Calculated properties

compound; space group; case; functional; result
PbSnIn2; #119; -2% uniaxial strain parallel to [010]; DFT (r2SCAN); "lattice constant a 4.994 Å; lattice constant c 8.970 Å; density 8.252 g/cm³; mean distance to the nearest neighbour 3.356 Å; shortest distance from In to its first shell of neighbours 3.356 Å; longest distance from In to its first shell of neighbours 3.588 Å"
AlGaSc2N4; #10; +2% uniaxial strain parallel to [100]; DFT (r2SCAN); calculated smallest direct gap 1.594 eV
Cs2SbF5; Cmcm; -; DFT (PBEsol); static permittivity 8.4
AlGaB2N4; #160; +0.5% (0001) biaxial strain; hybrid DFT (HSE06); calculated band gap 4.06 eV
LiSrAs; #187; -; PET-OMat-S (machine-learned potential); lowest optical phonon at the zone centre (negative if imaginary) 83.47 cm⁻¹
Al4InP5; #160; under 3 GPa pressure; hybrid DFT (HSE06); volume 20.8 Å³ per atom
IrCdRbI4Cl2; #5; -; DFT (PBEsol); mean electron mass 1.58 electron masses
HgZn2AgMg2; #12; -; PET-MAD-S 1.6 (machine-learned potential); bulk modulus 72 GPa